Simulation summary

| compound | space group | system | functional | remark | result |
|---|---|---|---|---|---|
| tetragonal MnCs2Br5 | P4/mmm, #123 | - | r2SCAN+rVV10 | - | shear modulus of elasticity 8 GPa; E 19 GPa |
| monoclinic Rb3BaNb4P8O32 | C2/m, #12 | - | DFT (PBEsol) | - | bulk modulus K 33 GPa |
| orthorhombic ordered W0.5Mo0.5 | Cmmm, #65 | (010)-oriented surface | the study of adsorption in HSE06 (starting from r2SCAN's structures) | - | E_ads of CO (HSE06) -2.094 eV |
| orthorhombic Ni2Zr2Si3 | Cmcm, #63 | (010)-oriented surface | r2SCAN meta-GGA | on (010), with the saddle 0.30 eV below the gas | DFT-r2SCAN reaction barrier for H2O dissociation starting from the free molecule and clean surface 0.00 eV |
| MgZnSe2 | Pmn21 | - | DD-RSH-CAM | - | bandgap calculated with the DD-RSH-CAM functional 3.77 eV |
| orthorhombic Sc12Cu11Sr12TlSe36 | Imm2, #44 | - | r2SCAN meta-GGA | - | net spin moment 0.00 μB per atom |
| γ-Au5Zn8 | I-43m | - | r2SCAN meta-GGA | - | calculated bandgap energy 0.00 eV |
| Mg2(PO4)Cl | Pna21 | - | r2SCAN+rVV10 | - | bulk modulus K 85 GPa |
| monoclinic AlCdCuS3 | Cm, #8 | Bi_S center | the study of a defect (r2SCAN, against HSE06's band edges) | - | E_form (mid-gap Fermi level, growth conditions favoring the defect) 2.03 eV |
| CdGeO3 ilmenite | R-3, #148 | (0001)-oriented surface | HSE06, as a correction to r2SCAN+rVV10 | - | IP_HSE06 6.46 eV; HSE06 electron affinity 3.03 eV |
| monoclinic AlZn5Ni6 | C2/m, #12 | - | r2SCAN meta-GGA | - | net spin moment 0.00 μB per atom |
| CsNdTe2 | R-3m | - | r2SCAN+rVV10 | - | shear modulus of elasticity 17 GPa; E 43 GPa |
| hexagonal Re5Y12C15 | P-62m, #189 | - | r2SCAN meta-GGA | - | ΔHf -0.51 eV atom⁻¹ |
| orthorhombic Bi6Ca4O13 | Amm2, #38 | - | r2SCAN meta-GGA | - | bulk modulus K 64 GPa |
| orthorhombic In4Sb2O9 | Pbam, #55 | - | r2SCAN meta-GGA | - | net spin moment 0.00 μB per atom |
| orthorhombic Ca4NF5 | Immm, #71 | - | HSE06 hybrid DFT | - | calculated smallest valence-to-conduction band separation at the same k-point 3.59 eV |